Formula; Symmetry; System; Method; Remark; Result
InAl₅P₆; R3; -; GGA-PBEsol; -; "polycrystalline shear wave velocity 3.828 km s⁻¹; θ_D^el 459.2 K"
Ca₂MnI₆; P3̄1m; -; HSE; -; maximum site-projected spin moment 4.554 Bohr magnetons
TiWRu₂; Cmcm; -; PET-OMat-S (machine-learned potential); -; "modulus of rigidity (Hill average) 86.88 GPa; Hill-averaged Young's modulus 233.2 GPa; Hill-averaged Poisson ratio 0.342; polycrystalline longitudinal elastic wave velocity v_l 5.462 km s⁻¹; polycrystalline shear wave velocity 2.678 km s⁻¹; θ_D^el 364.2 K"
Ca₂CuIn; P4/mmm; at the lattice parameters of Ca₂AgIn; GGA-PBEsol; doubtful; average v_F 4.730 10⁵ m/s